Formula; Symmetry; Case; Theory; Remark; Result
CSi; P63mc; substitutional W on the Si site at the C core of the basal 90° Shockley partial dislocation, 4H polytype, Burgers vector 1/3⟨1-100⟩, line along ⟨11-20⟩, glide plane (0001), core structure: glide set, with the single-period reconstruction, one defect per 12.3 Å of line; HSE06 on r²SCAN geometries; "the same calculation in r2SCAN missed its lab check in Si; the clean core has a lower form, which was corrected for"; "defect–dislocation interaction energy, attraction counted as positive, Fermi energy 0.51 eV above the valence band edge 1.47 eV; defect–dislocation interaction energy, attraction counted as positive, Fermi energy 2.61 eV above the valence band edge 2.60 eV"
Ga2O3 in the amorphous state; -; "Ga atom (bonded to 4 O; 3.65 Å from the defect) at an O vacancy with one H 2.1 Å away (charge -1; as H on metal; the missing O was bonded to 3 Ga; the metals nearest to the vacant site are Ga at 1.4 Å, Ga at 1.6 Å, Ga at 2.2 Å, Ga at 3.2 Å and Ga at 3.6 Å)"; HSE06 on r²SCAN geometries; "such values missed their lab check; a learned potential made the glass; metals trap two of the electrons; the sign means little, as η is near 1"; ⁷¹Ga quadrupolar coupling constant C_Q 17.7 MHz